We ran DD-r2SCANH on monoclinic C₆F₄I₂ (P2₁/c) (+2% biaxial strain parallel to (001), zero out-of-plane strain) and found that its calculated bandgap energy is 5.69 eV.